Crystal & Space group & Case & Method & Remark & Result & measured \\
\hline
Ti2CrZn & P4/mmm & - & RPA@r2SCAN & - & heat of formation -0.1 eV atom⁻¹ & - \\
Cu2HgSnSeS2Te & Cm & - & HSE06 & - & average volume per atom 25 Å3/atom & - \\
RbMgBiCl$_6$ & #149 & at a pressure of 4.5 GPa & HSE06 & - & calculated band gap 4.9 eV & - \\
HfMoW2O10 & Cm & - & HSE06 & - & calculated band gap 0.0 eV & - \\
ScPtNS & #123 & - & r2SCAN & - & heat of formation -0.8 eV atom⁻¹ & - \\
InAl$_3$Se$_2$Te$_4$ & #44 & - & r2SCAN & - & average volume per atom 26 Å3/atom & - \\
PtAuO$_2$ & #10 & - & SevenNet-0 (machine-learned potential) & without LO-TO splitting & top zone-centre optical mode 603 cm-1 & - \\
Ir$_5$CoAl$_4$ & #123 & at a pressure of 5 GPa & PBEsol+DMFT & - & largest long-lived d-shell local moment in the paramagnetic state 1.788 μ_B; largest instantaneous d-shell moment m$_{inst}$ 1.996 μ_B & - \\
RhPd & #141 & uniaxial [001] strain of +1% & PET-OMat-S (machine-learned potential) & - & average volume per atom 15 Å3/atom & - \\
NO$_2$ & #2 & at a pressure of 1.5 GPa & HSE06+D3 & - & unit cell dimension a 3.908 Å; b lattice parameter 3.863 Å; c 5.046 Å; calculated density 2.108 g/cm^3; mean NN distance 1.188 Å; min. O–1NN distance 1.187 Å & NO2 (solid, Im-3) at ambient pressure: density = 1.979 g/cm³ (78 K) \\
VN$_4$ & #2 & - & HSE06 & not the ground state; doubtful & average volume per atom 9 Å3/atom & - \\
La$_2$FeRhGe$_4$ & #38 & biaxial ε$_∥$ = +0.75%, (010) plane & r2SCAN & doubtful: the average over energy may be far from the value at the Fermi level itself, and can even change the other way & density of states within about 0.2 eV of the Fermi energy 0.415 states/eV per atom & - \\